First-principles data

crystal & space group & functional & result \\
\hline
orthorhombic Ca$_2$NiAuIn$_4$ & Amm2 & r²SCAN & formation energy per atom -0.53 eV per atom \\
HfSnO4 & P21/m & HSE06 & calculated band-gap energy 4.61 eV \\